DFT results

DFT-r2SCAN run on MgAl2SiN4 (I-42m) finished: electron density of states mass = 0.40 m_e, effective density of conduction states at 300 K = 6.4e+18 per cm³, distance to the next conduction band = 0.92 eV, hole mass = 2.5 m_e, hole density of states mass = 8.7 m_e, effective density of valence states at 300 K = 6.5e+20 per cm³
r2SCAN+rVV10 run on C8H6N6O5 (P-1) finished: elastic constant (C24) = -3.2 GPa, elastic constant (C25) = -1.7 GPa, elastic constant (C26) = 3.1 GPa, elastic constant (C34) = 2.1 GPa, elastic constant (C35) = 1.7 GPa, elastic constant (C36) = 2.1 GPa
r2SCAN+rVV10 shifted to the HSE06 gap run on HLiO4S (P2_1/c) finished: refractive index at 589 nm (at 14° from a) = 1.51, refractive index at 589 nm (at 11° from c) = 1.54, refractive index at 589 nm (along b) = 1.57
r2SCAN+U run on Cl9LiMn2Tl3 (P-3m1) finished: site moments (Mn) = 4.19 μB